Simulation summary

Compound  Space group  Theory  Incompressibility [GPa]
K1 Rb1 Te1  P4/nmm  GGA-PBEsol  13
Li1 Na1 Rb2 S2  P-4m2  SevenNet-l3i5 (machine-learned potential)  23
Hf6 Mo2 Pd3 W1  Cmmm  SevenNet-l3i5 (machine-learned potential)  154
Al2 In3 Sc1 Se6  Cm  MACE-MPA-0 (machine-learned potential)  38
Hf3 N1 Ta1  Pm-3m  LDA  192
Ag2 Al3 Cu1 O6  C2/m  r²SCAN  179
Ag7 Al1  Fm-3m  EAM (force field)  99
MgLaCu2P2  P-3m1  r²SCAN  92
As1 Hf4 P1 Te4  C2/m  rVV10  44
Pt2 S3 Se3 Ta1  Cm  rVV10  42
Na2Pb2Se3  C2/m  GGA-PBEsol  24
Ga1 Ni1 Zr4  I422  GGA-PBEsol  122